Calculated properties

- polar o-ZrO$_2$ with 3.12% of the cations replaced by Co and 1.56% of the O sites left vacant as compensation, cell and ions relaxed to zero stress, single Zr$_{31}$CoO$_{63}$ SQS cell: r2SCAN+rVV10 mean Co charge state from Bader partitioning, positive for electron loss 1.36 e, mean Zr charge state from Bader partitioning, positive for electron loss 2.69 e, mean O charge state from Bader partitioning, positive for electron loss -1.34 e
- amorphous InGaZnO_x (In/Ga/Zn molar ratio 2/2/1), In atom (bonded to 6 O at 2.05 to 2.36 Å), pristine structure from quench run 4: r2SCAN with semicore states (remark: such values missed their lab check, which had only other elements; a learned potential made the glass) C_Q (e²qQ/h) of ¹¹⁵In 86 MHz
- bixbyite In$_2$O$_3$ (Ia$\bar{3}$, cubic), Be substitutional on In (Be$_{\mathrm{In}}$), In site with O coordination number 6 and average bond distance 2.19 Å, supercell moment 1 μB for charge 0, 0 μB for charge -1: DD-r2SCAN + one-dimensional multiphonon theory with HSE06 coupling (remark: the same atoms are lower as another defect; the host also self-traps holes; from an extrapolated curve; near or past the s-wave limit, so it only shows fast capture; such values missed their lab check badly, and real capture can be far faster) σ$_p$ (direct multiphonon, 300 K, q = -1) 1e-14 cm²
- 4H-SiC, F–F defect pair (F$_{\mathrm{C}}$–F$_{\mathrm{i}}$), 4H polytype, charge +1, spin 1/2, on the quasi-cubic site of C, about C1 symmetry, nucleus: Si with 1 F at 1.76 Å and 3 C at 1.83 to 1.85 Å, 3.51 Å from the atom with the most spin: DD-PBE0 on HSE06 geometries (remark: probably depends on the cell's size) spin density integrated over the atom's Voronoi cell 0.045 electrons
- aqueous [In(HO$_2$)(OH)(H$_2$O)$_4$]⁺ ion, octahedral, singlet, ligand bound by 1 O, protonated at O; ligand, in any protonation state: peroxide: B3LYP-D4/C-PCM with 12 explicit outer waters ⟨r(In–O_lig)⟩ 2.125 Å, average In–OH bond length 2.106 Å, average In–OH₂ bond length 2.255 Å, total number of HBs donated to the outer solvating waters 9, H-bond count with outer waters (solute as acceptor) 5
- one In atom on free-standing monolayer 1T-SnS2 with two S vacancies, one in each face and as close as they can be: HSE06+rVV10 on r2SCAN+rVV10 geometries (remark: the same calculation in r2SCAN+rVV10 missed its lab check) E$_{bind}$ at the most favourable binding site, free-atom reference, positive when bound 2.28 eV, transition-state energy relative to the isolated atom, for passage through the sheet -0.90 eV, energy at the most stable site relative to an adatom on the pristine sheet -0.06 eV, energy at the through-sheet saddle point with respect to an adatom on the defect-free sheet 1.32 eV
- gas-phase oxidative addition IrCp(CO) + NH3 → IrH(NH2)Cp(CO): r2SCAN-D4 on a saddle from the learned potential OrbMol-v2 (remark: not checked against measurements; DFT didn't confirm this saddle; strong spin-orbit coupling is left out) transition-state electronic energy relative to the separated reactants (triplet path) 129.3 kJ/mol
- Si$_4$O$_5$N$_2$ on Si(001), Si dangling bond (backed by three Si, a model of the Pb1 centre) near the interface, 1.0 Å into the Si from interface 2, total charge +1, reaction: Si-H + H on an anion → bare Si + H2: r2SCAN + transition-state theory with a kT/h prefactor (remark: one path at one site in one model; the H2 is bound to the site; the same calculation in HSE06 missed its lab check) log10(k$_{forward}$ [s⁻¹]), ZPE included, at 125 °C 8.2, log10(k$_{forward}$ [s⁻¹]), ZPE included, at 400 °C 10.3